First-principles data

Na2PbMnBr6 (space group R3, No. 146), neutral bromine vacancy (site 1 of 2), 30-atom cell by r2SCAN meta-GGA -> mean outward shift of the defect site's first shell of neighbours 0.072 Å, largest shift of a host atom 0.426 Å